## AlVWO6 [P-31c, no. 163]
r2SCAN+U results
volume per atom: 10.2 Å^3/atom

## Ba3CaZn4 [P4/mmm, no. 123]
DFT (r2SCAN) results
average Bader volume of Ba: 31.1 Å³
average Bader volume of Ca: 16.1 Å³
average Bader volume of Zn: 35.3 Å³